DFT results

optB88-vdW run on HfZnLaAs3 (#11), neutral Zn-on-As antisite defect (next to 1 Hf, 2 La and 3 Zn), 24 atoms per supercell finished: density of electronic states g(E) within roughly 0.4 eV on either side of the Fermi level = 0.257 states/eV per atom
BEEF-vdW run on AlZnY2 (#38), neutral native Y interstitial, 24 atoms per supercell finished: density of electronic states g(E) within roughly 0.4 eV on either side of the Fermi level = 0.917 states/eV per atom
HSE06 run on Hf3Zr4N7 (C2/m), neutral Hf vacancy (site 2 of 2), 42-atom cell finished: density of electronic states g(E) within roughly 0.4 eV on either side of the Fermi level = 0.245 states/eV per atom
r²SCAN run on AlZn3Y4 (#166), Mg replacing Zn (site 2 of 2), 8.33% Mg-doped finished: density of electronic states g(E) within roughly 0.4 eV on either side of the Fermi level = 0.694 states/eV per atom